Simulation summary

Ga2PAs (P-3m1), on the lattice of Al2PAs; r²SCAN; density of states within about 0.4 eV of the Fermi level: 0.315 states/eV per atom
La₂SbSe (Fd3̄m); GGA-PBEsol; density of states within about 0.4 eV of the Fermi level: 0.448 states/eV per atom; energy relative to the R-3m order: -0.813 meV/atom